Calculated properties

binary-encounter-Bethe (BEB) theory on G0W0 levels//ωB97X-D3(BJ) gives gaseous NbS2 (name: niobium disulfide) (remark: not checked against measurements) a total electron-impact ionization cross section at 10 eV of 0.522 Å², a total electron-impact ionization cross section at 12 eV of 2.38 Å², a total electron-impact ionization cross section at 15 eV of 5.26 Å², a total electron-impact ionization cross section at 20 eV of 8.67 Å², a total electron-impact ionization cross section at 30 eV of 12.6 Å² and a total electron-impact ionization cross section at 50 eV of 14.6 Å². HSE06 on r2SCAN geometries gives a Ga atom (bonded to 4 O; to 5 O without the defect; 2.50 Å from the defect) at an O vacancy holding two H (charge +2; as one H on metal and a hydroxyl; the missing O was bonded to 2 In, 1 Ga and 1 Zn; nearest metals Zn at 2.0 Å, In at 2.2 Å, In at 2.3 Å, Ga at 2.5 Å and In at 3.4 Å) in In-Ga-Zn oxide (amorphous, 1:2:1 metal atomic ratio) (remark: such values missed their lab check; a learned potential made the glass) a quadrupole coupling C_Q of ⁷¹Ga of 14.2 MHz. PBEsol ΔSCF on HSE06 geometries predicts that an O atom (bonded to 2 Si at 1.69 to 1.70 Å, 1 Hf at 2.52 Å and 1 Zr at 2.79 Å; 2.8 Å from the defect's centre; 0.4 Å into the amorphous SiO2 from the interface) at an O vacancy with added Cl (charge +1; 0.1 Å into the amorphous SiO2 from the interface) in a stack of orthorhombic Hf₀.₅Zr₀.₅O₂(100)/amorphous SiO₂ stack (remark: atoms' shifts narrowly missed their lab check; one small model of the interface; the alloy is an ordered stand-in) has a core-level O 1s binding-energy shift (relative to the same atom without the defect) of -0.17 eV, an initial-state part of the O 1s shift (relative to the same atom without the defect) of -0.13 eV and a final-state (screening) part of the O 1s shift (relative to the same atom without the defect) of -0.04 eV. HSE06 gives the B-Mn pair (B(Si)–Mnᵢ) in c-Si (net magnetization 5 μB (q = +1), 4 μB (q = 0)) (remark: such barriers missed their lab check, and real ones can be far lower) a Marcus capture barrier (electron capture at charge +1) of 0.25 eV, a classical capture barrier from the configuration-coordinate curves (hole capture at charge 0) of 1.28 eV and a Marcus capture barrier (hole capture at charge 0) of 1.52 eV.